Task: estimate the rev-vdW-DF2 result for SrSn3O4 in Cm.
Answer: mean bond length between the Sr site and its 5 nearest neighbours 2.493 angstrom